Q: What does r²SCAN+rVV10 give for Zn-Sn codoped zincblende GaN with 8.33% and 8.33% of the cations replaced, respectively (fully relaxed, single Ga40Zn4Sn4N48 SQS)?
A: The average Bader charge per Ga atom is 1.65 e, the average Bader charge per Sn atom is 2.01 e, the average Bader charge per Zn atom is 1.10 e and the average Bader charge per N atom is -1.64 e.

Task: estimate the r²SCAN+rVV10 result for Ca-Nb co-doped h-BN-like GaN (25% Ca, 12.5% Nb of cation sites), constrained to be planar (fully relaxed, single Ga30Ca12Nb6N48 SQS).
Answer: average Bader charge per Ga atom 1.63 e, average Bader charge per Nb atom 2.35 e, average Bader charge per Ca atom 1.43 e and average Bader charge per N atom -1.67 e